Crystal & Space group & Case & Method & Result \\
\hline
GaNiLa & P2$_{1}$/c & r2SCAN-relaxed structure, a < b < c & r2SCAN + SOC & ρ·λ (constant-MFP model, with ρ taken as 3/Tr σ) 31.6 ×10⁻¹⁶ Ω m² \\
second transition state in the aqueous cleavage of the Si-O bond of Si(CH3)2(OH)-OSiH3 (a cluster model of a low-k organosilicate) by acid hydrolysis with H3O⁺ & - & 3 further explicit waters, etchant at 1 mol/L, associative path; at this point: Si-O breaks and H transfer & B3LYP-D4/C-PCM & Si–O distance to the leaving group 2.237 angstrom; magnitude of the imaginary vibrational frequency 68 1/cm \\